First-principles data

HSEsol gives CaCd2O4Zn (P-42m, no. 111) (remark: doubtful: it includes the strain energy of another functional's geometry) a mixing energy relative to ZnCd3O4 and Ca3ZnO4 in the P-43m structure of -22.41 meV atom⁻¹.